Ge₄LaRh₆ (No. 187), point defect Si_{Ge} (9-fold site), 25% Si doping | GGA-PBEsol | density of states within about 0.4 eV of the Fermi energy: 0.391 states/eV per atom
AsIn₄N₃ (No. 8), point defect Si_{In} (next to 4 N), 1 out of 16 | HSE | density of states within about 0.4 eV of the Fermi energy: 0.072 states/eV per atom
Pt₃Si₂Sr (No. 191), point defect Sb_{Si}, 16.7% Sb doping | AM05 | density of states within about 0.4 eV of the Fermi energy: 0.490 states/eV per atom
Au₂BaP₂Sr (No. 119) | r²SCAN | density of states within about 0.4 eV of the Fermi energy: 0.211 states/eV per atom
Ge₂Ir₂LaMg (No. 164), point defect Ca_{La}, 1 out of 6 | HSEsol | density of states within about 0.4 eV of the Fermi energy: 0.358 states/eV per atom
MgTiAuAg (F-43m), Ni substituting for Ag, 1 in 8 | r²SCAN | density of states within about 0.4 eV of the Fermi energy: 0.601 states/eV per atom
Ag₅Al₃ (No. 8), point defect Hᵢ⁰, periodic cell with 32 atoms | r²SCAN | density of states within about 0.4 eV of the Fermi energy: 0.219 states/eV per atom
CuGa₂Ni₃Zr₂ (No. 156), point defect Pb_{Ga} (next to 3 Cu and 3 Ni), 1 out of 8 | r²SCAN+SOC | density of states within about 0.4 eV of the Fermi energy: 0.521 states/eV per atom
Al₃IrTa₂ (No. 194) | vdW-DF3-opt2 | density of states within about 0.4 eV of the Fermi energy: 0.547 states/eV per atom
YPt6B2 (P-31m) | HISS | density of states within about 0.4 eV of the Fermi energy: 0.245 states/eV per atom
TaSn4Se10 (P-3m1), Bi substituting for Sn (site 2 of 2), 1 in 12 | r²SCAN+D3(BJ) | density of states within about 0.4 eV of the Fermi energy: 0.217 states/eV per atom
AsHfPTi (No. 187), point defect Na_{Hf}, 1 out of 8 | SG4 | density of states within about 0.4 eV of the Fermi energy: 0.421 states/eV per atom